Hf4PN3 (P6_3/mmc) / r2SCAN meta-GGA / minimum Hf–N interatomic distance 2.23 Å / minimum Hf–P interatomic distance 2.59 Å
CsRb2SrBr5 (Immm) / r2SCAN+rVV10 / mean Bader effective charge QB of Cs 0.89 e / mean Bader effective charge QB of Rb 0.86 e / mean Bader effective charge QB of Sr 1.55 e / mean Bader effective charge QB of Br -0.83 e
SrNiPuO6 (C2/c) / r2SCAN+U / minimum Ni–O interatomic distance 1.88 Å / minimum Pu–O interatomic distance 1.94 Å / minimum Sr–O interatomic distance 2.49 Å
Sr4CoNbO8 (Cmmm) / r2SCAN+U / bulk modulus 140 GPa
In2CrF4 (I4/mmm) / r2SCAN+U / plasma energy ħω_p 2.17 eV / rms band velocity at the Fermi level 4.01 ×10⁵ m/s / bulk resistivity × electron mean free path 43.2 ×10⁻¹⁶ Ω m² / minimum unscreened plasma frequency 1.90 eV / plasma frequency along the direction where it is highest 2.29 eV / figure of merit ρλ along the optimal transport axis 38.3 ×10⁻¹⁶ Ω m²
Sc2Mn4Si5 (Ibam) / r2SCAN meta-GGA / Sc 3d contribution to N(EF) in states per eV per Sc atom 0.41 / Mn 3d contribution to N(EF) in states per eV per Mn atom 0.50 / Si 3p contribution to N(EF) in states per eV per Si atom 0.12
Y2Zn5Ga (Cmcm) / r2SCAN meta-GGA / worst-axis ρ0λ 31.9 ×10⁻¹⁶ Ω m²
BaAl4Se7 (Pmn21) / r2SCAN+rVV10 / average QTAIM atomic volume of Ba 30.2 Å^3 / average QTAIM atomic volume of Al 6.1 Å^3 / average QTAIM atomic volume of Se 36.7 Å^3
La3PdC (C2/m) / r2SCAN meta-GGA / La 5d PDOS per atom integrated over occupied states 2.1 / occupied La 5d band center relative to the Fermi level -1.78 eV / La 4f PDOS per atom integrated over occupied states 0.2 / occupied La 4f band center relative to the Fermi level -1.74 eV / Pd 4d PDOS per atom integrated over occupied states 9.2 / occupied Pd 4d band center relative to the Fermi level -3.30 eV
TiTaNi (Fddd) / r2SCAN meta-GGA / main component Vzz of the EFG tensor at Ti -2.08 ×10²¹ V/m² / electric field gradient asymmetry η at the titanium nucleus 0.96 / magnitude of CQ(Ti) 12.4 MHz / max. NQR freq. (Ti) 2.40 MHz / main component Vzz of the EFG tensor at Ta -21.5 ×10²¹ V/m² / electric field gradient asymmetry η at the tantalum nucleus 0.73
Ca2AgGa2 (C2/m) / r2SCAN meta-GGA / Ag 4d PDOS per atom integrated over occupied states 9.8 / occupied Ag 4d band center relative to the Fermi level -5.16 eV / Ga 4s PDOS per atom integrated over occupied states 1.4 / occupied Ga 4s band center relative to the Fermi level -6.12 eV / Ga 4p PDOS per atom integrated over occupied states 2.9 / occupied Ga 4p band center relative to the Fermi level -1.82 eV
PtIn5 (I4/mcm) / r2SCAN meta-GGA / ε2 at 0.5 eV excluding the intraband (Drude) term 50 / ε2 at 0.75 eV excluding the intraband (Drude) term 67 / ε2 at 1 eV excluding the intraband (Drude) term 65 / ε2 at 1.25 eV excluding the intraband (Drude) term 58 / ε2 at 1.5 eV excluding the intraband (Drude) term 56 / ε2 at 2 eV excluding the intraband (Drude) term 39
La5Co2Au (I4/mcm) / r2SCAN meta-GGA / La 5d PDOS per atom integrated over occupied states 2.3 / occupied La 5d band center relative to the Fermi level -1.56 eV / La 4f PDOS per atom integrated over occupied states 0.2 / occupied La 4f band center relative to the Fermi level -1.15 eV / Co 3d PDOS per atom integrated over occupied states 7.8 / occupied Co 3d band center relative to the Fermi level -1.68 eV
Dy7Co4InGe12 (P4/m) / r2SCAN meta-GGA / optical reflectivity R at 450 nm 48 % / optical reflectivity R at 550 nm 52 % / optical reflectivity R at 633 nm 51 % / optical reflectivity R at 650 nm 51 %
MgRh2Zn6 (C2/m) / r2SCAN meta-GGA / ε2 at 3 eV excluding the intraband (Drude) term 13 / ε2 at 5 eV excluding the intraband (Drude) term 7.8
ZrTiPt2Sn2 (Pm) / r2SCAN shifted to the HSE06 gap / computed energy difference ΔE (absorption onset minus band gap) 0.49 eV / direct optical absorption onset E_onset at 10 μm⁻¹ 2.06 eV / α_direct at λ = 589 nm 14 per μm / ideal solar conversion efficiency of a 0.5 micron thick PV cell without phonon-assisted absorption 19.5 %
ScZrPd2 (P4/mmm) / r2SCAN meta-GGA / formation energy -0.74 eV/atom
Sc5Ni2Ir (I4/mcm) / r2SCAN meta-GGA / mean atomic volume 18.5 Å3/atom
SnGe3O8 (Immm) / HSE06 hybrid DFT / computed electronic band gap 3.28 eV
V2O5 (P1) / HSE06 hybrid DFT / computed electronic band gap 3.78 eV; vs experiment: V2O5 (Pmmn): band gap = 2.1 eV
TiTaMoRh (F-43m) / r2SCAN meta-GGA / minimum Ta–Mo interatomic distance 2.73 Å / minimum Ti–Rh interatomic distance 2.73 Å
Cs2MnCl5 (I4mm) / r2SCAN+U+rVV10 shifted to the HSE06 gap / computed energy difference ΔE (absorption onset minus band gap) 0.32 eV / direct optical absorption onset E_onset at 10 μm⁻¹ 2.33 eV / α_direct at λ = 589 nm 0.00 per μm / ideal solar conversion efficiency of a 0.5 micron thick PV cell without phonon-assisted absorption 13.0 %
Sr2Pd4Sn3Ge (P-4m2) / r2SCAN meta-GGA / main component Vzz of the EFG tensor at Sr 0.78 ×10²¹ V/m² / electric field gradient asymmetry η at the strontium nucleus 0.59 / magnitude of CQ(Sr) 5.77 MHz / max. NQR freq. (Sr) 0.934 MHz / main component Vzz of the EFG tensor at Ge -8.43 ×10²¹ V/m² / electric field gradient asymmetry η at the germanium nucleus 0.00
Na6(AsF6)F6 (P-1) / HSE06 hybrid DFT / computed minimum direct band gap 2.46 eV